Q: What does PBE0-D3(BJ) give for gaseous NiCl2(NCMe) (NCMe: acetonitrile)?
A: The Ni-Cl distance (centre to ligand) is 2.121 Å, the Ni-N distance (centre to ligand) is 1.965 Å, the intrinsic atomic orbital charge on the central Ni is 1.18 e and the Bader charge on the central Ni is 1.14 e.

Task: estimate the ωB97X-D3(BJ) result for the reactant complex of the gas-phase ligand exchange Ni(tmeda)Cl2 + BH3 → NiH(tmeda)Cl + BH2Cl (triplet; tmeda: tetramethylethylenediamine).
Answer: Ni-Cl distance (bond that the reaction breaks) 2.27 Å, Ni-Cl Mayer bond order (bond that the reaction breaks) 0.68, B-H distance (bond that the reaction breaks) 1.21 Å, B-H Mayer bond order (bond that the reaction breaks) 0.89, Ni-H distance (bond that the reaction forms) 3.58 Å and Ni-H Mayer bond order (bond that the reaction forms) 0.00

Q: What does ωB97X-D3(BJ) give for gaseous NiCl2(OH2) (name: aquadichloronickel)?
A: The Ni-Cl distance (center to ligand) is 2.127 Å, the Ni-O distance is 2.039 Å, the Cl-Ni-Cl angle is 160 degrees and the Cl-Ni-O angle is 98 degrees.

Task: estimate the ωB97X-D3(BJ) result for the protonolysis reaction Ni(CH₂CHCH₂)₂(g) + HCl(g) → Ni(CH₂CHCH₂)Cl(g) + CH₃CHCH₂(g).
Answer: Ni-Cl distance (new bond in the first product) 2.08 Å, Ni-Cl Mayer bond order (new bond in the first product) 0.92, Hirshfeld charge on the Ni in the first product 0.16 e, H-C distance (new bond in the second product) 1.10 Å and H-C Mayer bond order (new bond in the second product) 0.96

Q: What does ωB97X-D3(BJ) give for the gas-phase ligand exchange Ni(CH2CHCH2)Cp + SiH2Cl2 → NiCpCl + SiH2ClCH2CHCH2?
A: The Ni-Cl distance (new bond in the first product) is 2.10 Å, the Ni-Cl Mayer bond order (new bond in the first product) is 1.02, the Hirshfeld charge on the Ni in the first product is 0.26 e, the Si-C distance (new bond in the second product) is 1.87 Å, the Si-C Mayer bond order (new bond in the second product) is 1.05 and the Hirshfeld charge on the Si in the second product is 0.34 e.

Task: estimate the ωB97X-V result for a ligand-exchange intermediate for NiCl₂(g) + Al(CH₃)₃(g) → Ni(CH₃)Cl(g) + Al(CH₃)₂Cl(g) (multiplicity = 3, bonds present: both old and new).
Answer: Ni-Cl distance (bond that the reaction breaks) 2.39 Å, Ni-Cl Mayer bond order (bond that the reaction breaks) 0.47, Al-C distance (bond that the reaction breaks) 2.05 Å, Al-C Mayer bond order (bond that the reaction breaks) 0.71, Ni-C distance (bond that the reaction forms) 2.23 Å and Ni-C Mayer bond order (bond that the reaction forms) 0.46

Task: estimate the ωB97X-D3(BJ) result for the gas-phase protolysis Ni(CH2CHCH2)Cp + HCl → Ni(CH2CHCH2)Cl + CpH.
Answer: Ni-Cl distance (new bond in the first product) 2.08 Å, Ni-Cl Mayer bond order (new bond in the first product) 0.92, Hirshfeld charge on the Ni in the first product 0.16 e, H-C distance (new bond in the second product) 1.11 Å and H-C Mayer bond order (new bond in the second product) 0.92